Calculated properties

A surface Co atom (bonded to 7 Si, and to C of the adsorbate; 0.4 Å below the adsorbate-free surface's top heavy atom) beside reacted EtCOOH (split into C3H5O (on Co and Si) and OH (on Si)) on clean Si-Co-Si trilayer-terminated CoSi2(111) (0.91 nm⁻² coverage) was studied in r2SCAN ΔSCF on r2SCAN+rVV10 geometries (remark: its lab check passed, but had no case like this; other products may be lower), where its Co 2p3/2 chemical shift referenced to the substrate's own Co 2p3/2 line equals 0.40 eV, its Co 2p3/2 initial-state shift vs. the substrate line equals 0.44 eV and its Co 2p3/2 core-level shift from the substrate line (final-state part only) equals -0.04 eV. A surface Co atom (bonded to 9 Co, and to Mo of the adsorbate; 0.1 Å below the adsorbate-free surface's top heavy atom) beside the adsorbed product of the step MoO2Cl2 → MoOCl2* + O* on clean Co(0001) surface (1.19 nm⁻² coverage) was studied in PBEsol ΔSCF on r2SCAN+rVV10 geometries (remark: its lab check passed, but had no case like this; the product may have lower forms; about the mean of a spin-split line), where its Co 2p3/2 chemical shift referenced to the substrate's own Co 2p3/2 line equals 0.32 eV.